First-principles data

Ga₅AlB₂N₈ (P3m1, trigonal), at 12 GPa by r2SCAN -> volume 9 Å³/atom
CaIr₂Pb₇ (I4/mmm, tetragonal) by r2SCAN -> volume 26 Å³/atom